Calculations on Tl2SbSe3 in No. 12 with r2SCAN+rVV10 yield a D(E_F) of 0.030 per eV per atom.
Calculations on Mg3Ag12In in P4/mmm with r²SCAN yield a D(E_F) of 0.27 per eV per atom.
With r²SCAN, we obtain for InCuMgY in No. 216 a D(E_F) of 0.32 per eV per atom.
Calculations on Ga4In3AuBa2 in No. 115 with r²SCAN yield a D(E_F) of 0.33 per eV per atom.
With r²SCAN, we obtain for AlZnMgCa in No. 216 a D(E_F) of 0.27 per eV per atom.
With r²SCAN, we obtain for ScAuAs2 in P4/nmm a D(E_F) of 0.33 per eV per atom.
Calculations on Bi2CuPdBa2 in No. 187 with r2SCAN+rVV10 yield a D(E_F) of 0.25 per eV per atom.
Calculations on Fe2ZrCaSi2C in No. 8 with r²SCAN yield a D(E_F) of 0.37 per eV per atom.